| formula | symmetry | theory | result |
|---|---|---|---|
| La2CuAu2 | C2/m | r2SCAN | occupation n_5d per Au atom 9.6; gold 5d band centre (filled states only, Fermi level at zero) -5.08 eV |
| CrSe2 (chromium diselenide) | P-3m1 | r²SCAN+rVV10 | Cr 3d partial density of states at the Fermi level per eV per Cr atom 0.51; Se 4p partial density of states at the Fermi level per eV per Se atom 0.46 |